Computed values

* α-cristobalite SiO₂(101) with 4.9 Q³ silanols per nm², reaction OH* + aniline → NHPh* + H2O, A = 1.63 nm², P = 10 Pa: transition-state theory on rev-vdW-DF2//r²SCAN+rVV10 (remark: this method missed its lab check on sticking probabilities) log10 of the net rate per site in s⁻¹ at 150 °C, for this reaction in the absence of competing ones -11.9, log10 of the net rate per site in s⁻¹ at 250 °C, for this reaction in the absence of competing ones -9.9, log10 of the net rate per site in s⁻¹ at 350 °C, for this reaction in the absence of competing ones -8.6, log10 of the net rate per site in s⁻¹ at 450 °C, for this reaction in the absence of competing ones -7.6
* amorphous Si₃N₄ film surface with NH₂ and NH site densities of 4.3 and 4.3 nm⁻², respectively, reaction N-H* + Hf(MeCp)2Me2 → N-Hf(MeCp)2Me* + CH4 (Hf(MeCp)2Me2 = dimethylbis(methylcyclopentadienyl)hafnium) at a full inhibitor layer of acetic acid (bound by AcOH + NH2* → C2H3O2* + NH3; 4.3 per nm²), less one molecule per cell,, A = 1.16 nm², P = 10 Pa: transition-state theory on r²SCAN+rVV10 (remark: not checked against measurements; crowded by its periodic images; its edge-sharing tetrahedra may be unusually reactive; one patch of a glass that a learned potential made; the slab has a lower form; with estimated vibrations) log10 of the net rate per site in s⁻¹ at 150 °C, for this reaction in the absence of competing ones -14.0, log10 of the net rate per site in s⁻¹ at 250 °C, for this reaction in the absence of competing ones -11.9, log10 of the net rate per site in s⁻¹ at 350 °C, for this reaction in the absence of competing ones -10.3